Computed values

formula & space group & lab value & functional & remark & result \\
\hline
CdZnSc4O8 (cadmium zinc scandium oxide) & F-43m & - & PBE & - & me* 0.38 m_0 \\
Mg2CdZn3O6 (magnesium cadmium zinc oxide) & P3m1 & - & PBE & - & cell volume per atom 10.5 Å^3/atom \\
TlGaS2 (thallium gallium disulfide) & I4/mcm & TlGaS2 (monoclinic, C2/c): smallest direct gap 2.62 eV (single crystal, low temperature, exciton peak plus estimated exciton binding energy, exciton absorption) & r²SCAN & - & calculated direct gap Eg,dir 1.039 eV \\
ZrV3Si4 & Pm & - & RPBE & - & heat of formation -0.46 eV per atom \\
NaNbO2 (sodium niobium oxide) & P3m1 & - & MACE-MPA-0 (machine-learned potential) & doubtful: it relaxed to a cell whose proportions differ from the given one's by over 8% & lowest ω_opt(Γ) (< 0 if imaginary) 53.59 1/cm \\
ZnPb3O4 & P4mm & - & MACE-MPA-0+D3(BJ) (machine-learned potential) & - & lowest ω_opt(Γ) (< 0 if imaginary) 24.07 1/cm \\
AgLaSeTe & R3m & - & LDA & - & calculated bandgap 1.52 eV \\
Ca2NiGaGe2 & Pnnm & - & PBE & - & cell volume per atom 21.0 Å^3/atom \\